{"compound": "ZnO", "space_group": "R3m", "system": "N substituting for O (site 3 of 4), 25% N", "method": "rMS-RPBEl", "remark": "doubtful", "net spin magnetisation per cell [μB]": 0.316, "largest local spin magnetic moment μ_spin [μB]": 0.184}
{"compound": "MnMoP2", "space_group": "P6_3/mmc", "system": "Mn_{P}^0 center, 32-atom supercell", "method": "DFT-r2SCAN", "remark": "doubtful: this method may have relaxed the cell to another structure than the given one", "net spin magnetisation per cell [μB]": 23.15, "largest local spin magnetic moment μ_spin [μB]": 3.731}
{"compound": "Ge", "space_group": "P-3m1", "system": "Cr_{Ge} center, substituted fraction x = 1/36", "method": "DFT-PBEsol", "remark": "doubtful: the moment doesn't fit the electron count, so bands are partly filled on this k-mesh", "net spin magnetisation per cell [μB]": 2.507, "largest local spin magnetic moment μ_spin [μB]": 2.574}
{"compound": "tetragonal SrHfO3", "space_group": "I4/mcm", "system": "V substituting for Sr, 1 in 8", "method": "DFT-r2SCAN", "net spin magnetisation per cell [μB]": 3, "largest local spin magnetic moment μ_spin [μB]": 2.457}
{"compound": "ScIn3Ga2N6", "space_group": "P3m1", "system": "v_{N}^0 center (site 3 of 6), 36-atom supercell", "method": "DFT-HSE06", "remark": "doubtful", "net spin magnetisation per cell [μB]": 1}
{"compound": "InGa6P3Sb4", "space_group": "Cm", "system": "P_{Ga}^0 center (site 3 of 6), 42-atom supercell", "method": "DFT-HSE06", "remark": "doubtful: the moment doesn't fit the electron count, so bands are partly filled on this k-mesh", "net spin magnetisation per cell [μB]": 1, "largest local spin magnetic moment μ_spin [μB]": 0.133}
{"compound": "MgBeSe2", "space_group": "Cm", "system": "As_{Se} center (next to 1 Be), substituted fraction x = 1/24", "method": "TASK", "net spin magnetisation per cell [μB]": 0.990, "largest local spin magnetic moment μ_spin [μB]": 0.367}
{"compound": "MgAg2GeS4", "space_group": "I-4", "system": "P_{S} center, substituted fraction x = 1/16", "method": "r²SCAN+D3(BJ)", "net spin magnetisation per cell [μB]": 1, "largest local spin magnetic moment μ_spin [μB]": 0.307}
{"compound": "Rb2LiInF6", "space_group": "Fm-3m", "system": "Sr_{Rb} center, substituted fraction x = 1/8", "method": "DFT-PBEsol", "remark": "doubtful", "net spin magnetisation per cell [μB]": 0.340, "largest local spin magnetic moment μ_spin [μB]": 0.015}
{"compound": "sulvanite-type Cu3VTe4", "space_group": "P-43m", "system": "W_{V} center, substituted fraction x = 1/4", "method": "r²SCAN+D3(BJ)", "net spin magnetisation per cell [μB]": 1, "largest local spin magnetic moment μ_spin [μB]": 0.623}
{"compound": "Li2HgBr4", "space_group": "P-42m", "system": "Ga_{Hg} center, substituted fraction x = 1/4", "method": "DFT-HSE06", "remark": "doubtful", "net spin magnetisation per cell [μB]": 0.500, "largest local spin magnetic moment μ_spin [μB]": 0.094}
{"compound": "Ba2VN3", "space_group": "Cmce", "system": "Ge_{N} center (site 2 of 3), substituted fraction x = 1/12", "method": "MS2", "net spin magnetisation per cell [μB]": 1.001, "largest local spin magnetic moment μ_spin [μB]": 0.274}
{"compound": "scheelite-type ScVO4", "system": "Va_{O}^0 center, 24-atom supercell", "method": "optB88-vdW", "net spin magnetisation per cell [μB]": 2, "largest local spin magnetic moment μ_spin [μB]": 0.902}
{"compound": "Ba2BiTaO6", "space_group": "R-3", "system": "Sr substituting for Ta, 1 in 4", "method": "r²SCAN+D3(BJ)-ATM", "net spin magnetisation per cell [μB]": 2.985, "largest local spin magnetic moment μ_spin [μB]": 0.295}
{"compound": "Mg3RuO6", "space_group": "R-3", "system": "Mn_{Ru} center (site 2 of 2), substituted fraction x = 1/4", "method": "HISS", "net spin magnetisation per cell [μB]": 7, "largest local spin magnetic moment μ_spin [μB]": 2.842}
{"compound": "Cd3Hg3S5Te", "space_group": "P3m1", "system": "Ga substituting for Hg (site 3 of 3), 1 in 9", "method": "SCAN+rVV10", "remark": "doubtful", "net spin magnetisation per cell [μB]": 0.333, "largest local spin magnetic moment μ_spin [μB]": 0.033}
{"compound": "CsCr5S8", "space_group": "C2/m", "system": "Se substituting for S (site 1 of 4), 1 in 16", "method": "DFT-r2SCAN", "remark": "not the ground state", "net spin magnetisation per cell [μB]": 30, "largest local spin magnetic moment μ_spin [μB]": 2.939}
{"compound": "Cs2SrMgBi2", "space_group": "P-4m2", "system": "Sr_{Cs}^0 center, 24-atom supercell", "method": "TM", "remark": "doubtful", "net spin magnetisation per cell [μB]": 0.077, "largest local spin magnetic moment μ_spin [μB]": 0.004}
{"compound": "CuPtF6", "space_group": "P-1", "system": "Sb_{Cu} center (site 1 of 2), substituted fraction x = 1/6", "method": "DFT-PBEsol", "net spin magnetisation per cell [μB]": 4, "largest local spin magnetic moment μ_spin [μB]": 0.591}
{"compound": "Cs2TeI4", "space_group": "I4/mmm", "system": "neutral I vacancy, 28-atom cell", "method": "DFT-PBEsol", "net spin magnetisation per cell [μB]": 1, "largest local spin magnetic moment μ_spin [μB]": 0.412}
{"compound": "In2Ga4AsSb5", "space_group": "P3m1", "system": "Sn_{Sb} center (site 3 of 5), substituted fraction x = 1/15", "method": "r²SCAN+D3(BJ)-ATM", "remark": "doubtful: the moment doesn't fit the electron count, so bands are partly filled on this k-mesh", "net spin magnetisation per cell [μB]": 0.556, "largest local spin magnetic moment μ_spin [μB]": 0.064}
{"compound": "Pb3O4", "space_group": "Pbam", "system": "Ir_{Pb} center (site 1 of 2), substituted fraction x = 1/12", "method": "DFT-r2SCAN", "net spin magnetisation per cell [μB]": 1, "largest local spin magnetic moment μ_spin [μB]": 0.500}
{"compound": "InSiS3", "system": "Si_{In}^0 center in a sheet, 30-atom supercell", "method": "DFT (LDA)", "remark": "doubtful: the moment doesn't fit the electron count, so bands are partly filled on this k-mesh", "net spin magnetisation per cell [μB]": 0.778, "largest local spin magnetic moment μ_spin [μB]": 0.104}
{"compound": "Rb2AgBr3", "space_group": "Pnma", "system": "v_{Ag}^0 center, 48-atom supercell", "method": "DFT (LDA)", "remark": "doubtful: the moment doesn't fit the electron count, so bands are partly filled on this k-mesh", "net spin magnetisation per cell [μB]": 0.649, "largest local spin magnetic moment μ_spin [μB]": 0.064}
{"compound": "CrPS3Te", "system": "Zn_{Cr} center in a sheet, substituted fraction x = 1/6", "method": "DFT-r2SCAN", "net spin magnetisation per cell [μB]": 14, "largest local spin magnetic moment μ_spin [μB]": 3.014}
{"compound": "ThNAt", "space_group": "P4/nmm", "system": "v_{Th}^0 center, 24-atom supercell", "method": "TASK", "net spin magnetisation per cell [μB]": 3.993, "largest local spin magnetic moment μ_spin [μB]": 0.450}
{"compound": "TiV2MoO10", "space_group": "P4", "system": "Va_{V}^0 center, 28-atom supercell", "method": "DFT-r2SCAN", "net spin magnetisation per cell [μB]": 1}
{"compound": "CdSnSiO5", "space_group": "C2/c", "system": "v_{Cd}^0 center, 48-atom supercell", "method": "DFT (LDA)", "net spin magnetisation per cell [μB]": 2, "largest local spin magnetic moment μ_spin [μB]": 0.693}
{"compound": "LiH3NI", "space_group": "P2_1", "system": "Ni_{Li} center, substituted fraction x = 1/12", "method": "r²SCAN+D3(BJ)", "net spin magnetisation per cell [μB]": 1, "largest local spin magnetic moment μ_spin [μB]": 0.889}
{"compound": "Ba2ZnSi2O7", "space_group": "C2/c", "system": "Cl_{O} center (site 4 of 4), substituted fraction x = 1/14", "method": "r²SCAN-L", "net spin magnetisation per cell [μB]": 1, "largest local spin magnetic moment μ_spin [μB]": 0.220}
{"compound": "Mg3CdZn4S8", "space_group": "Cm", "system": "Cu_{Mg} center (site 2 of 3), substituted fraction x = 1/6", "method": "DFT-PBEsol", "remark": "doubtful: the moment doesn't fit the electron count, so bands are partly filled on this k-mesh", "net spin magnetisation per cell [μB]": 0.874, "largest local spin magnetic moment μ_spin [μB]": 0.310}
{"compound": "rutile TiO2", "system": "Ge_{O} center, substituted fraction x = 1/32", "method": "DFT-PBEsol", "remark": "doubtful: two programs disagree under PBEsol", "net spin magnetisation per cell [μB]": 3.963, "largest local spin magnetic moment μ_spin [μB]": 0.287}